formula & symmetry & system & functional & CBM effective mass [m₀] \\
\hline
Ag$_{2}$Ge$_{4}$O$_{9}$ & Pca2$_{1}$ & - & DFT-PBEsol & 0.32 \\
Zn$_{3}$HgS$_{4}$ & P3m1 & -1% (0001) biaxial strain & GLLB-SC & 0.17 \\
C$_{16}$H$_{48}$Ge$_{4}$In$_{2}$P$_{2}$ & P$\bar{1}$ & - & r2SCAN+D3(BJ) & 0.49 \\
CuRb$_{2}$Cs$_{3}$SbP & R3m & - & HLE17 & 0.26 \\